Simulation summary

Calculations on Mg4Ag2InGaS8 (Amm2) with HSE06 hybrid DFT yield a heat of formation of -1.07 eV atom⁻¹.
With SCAN+rVV10, we obtain for BaAs2P (C2/m) (remark: doubtful: it includes the strain energy of another functional's geometry) a heat of formation of -0.77 eV atom⁻¹.
With MS-PBEl, we obtain for Y4CTe2 (C2/m) (remark: doubtful: it includes the strain energy of another functional's geometry) a heat of formation of -0.98 eV atom⁻¹.
Calculations on Ru3ZnSi2 (P4/mmm) with r2SCAN meta-GGA yield a heat of formation of -0.49 eV atom⁻¹.
With r2SCAN-L, we obtain for Sc6CuAuAl4 (I4/mmm) a heat of formation of -0.48 eV atom⁻¹.
With HSE06 hybrid DFT, we obtain for Sr2Mg2Zn3CuSi4 (Cm) a heat of formation of -0.25 eV atom⁻¹.
With OFR2, we obtain for KInH (R-3m) (remark: doubtful: it includes the strain energy of another functional's geometry) a heat of formation of -0.23 eV atom⁻¹.
Calculations on Zn8SeTe7 (Pmm2) with r2SCAN meta-GGA yield a heat of formation of -0.59 eV atom⁻¹.